Simulation summary

crystal  symmetry  theory  result
C$_9$H$_{16}$N$_2$O$_3$  P-1  r²SCAN+rVV10  electron m* at 16° relative to the c axis 5.2 m_0; m$_e$* at 22° from the (100) plane normal 13 m_0; electron effective mass at 8° from [110] 15 m_0
CrVO3  P1  r²SCAN+U  effective electron mass in the b direction 4.8 m_0; m$_e$*[100] 35 m_0
Na2InCl5  Cmcm  r²SCAN+rVV10  m$_e$*[100] 0.58 m_0; electron effective mass m$_e$* along the c direction 0.60 m_0; effective electron mass in the b direction 0.98 m_0
Ca7H12At2  P-6  r2SCAN  effective mass of conduction electrons within the a–b plane 2.8 m_0; electron effective mass m$_e$* along the c direction 1.9 m_0
YbNiO$_3$  P2$_1$/c  r²SCAN+U  effective electron mass in the b direction 1.6 m_0; effective electron mass at 19° to the a direction 2.3 m_0; electron mass 19° off the ab-plane normal 5.0 m_0
RaSr3Cl8  I4/mmm  r²SCAN+rVV10  effective mass of conduction electrons within the a–b plane 0.48 m_0; electron effective mass m$_e$* along the c direction 0.49 m_0
C$_2$H$_8$N$_5$O$_3$P  P2$_1$/c  r²SCAN+rVV10  effective electron mass in the b direction 3.3 m_0; electron m* at 2° relative to the c axis 4.9 m_0; m$_e$* at 2° from the (100) plane normal 19 m_0
RbCuGa$_2$Br$_8$  P-3  r²SCAN+rVV10  effective mass of conduction electrons within the a–b plane 0.38 m_0; electron effective mass m$_e$* along the c direction 0.39 m_0